First-principles data

Task: estimate the GGA-PBEsol result for the (100) surface of KMnTe2 (I-4m2) (4.3 Å film).
Answer: surface energy 0.38 J/m²

Task: estimate the r²SCAN result for the (10-11) surface of Mg6Pt2Ag (P-3m1) (7.2 Å film).
Answer: surface energy 0.90 J/m²